First-principles data

r²SCAN predicts that Hf$_2$NiGeSi [C2/m, No. 12] has a mean distance from Hf to its 8 nearest neighbours of 2.815 Å.
HSE gives ordered Hf$_{0.5}$Zr$_{0.5}$Mo$_2$O$_8$ [C2, No. 5] a mean distance from Hf to its 8 nearest neighbours of 2.184 Å and a mean distance from Zr to its 8 nearest neighbours of 2.200 Å.